Al2CuPt3 (No. 123) by TASK -> near-Fermi-level density of states (DOS, window half-width ≈ 0.2 eV) 0.290 states/eV per atom
MnPt2Zn8 (010) (No. 71), 10.5 Å film by optB88-vdW (remark: not the ground state) -> near-Fermi-level density of states (DOS, window half-width ≈ 0.2 eV) 0.400 states/eV per atom, largest single-site spin moment (m_max) 3.772 μB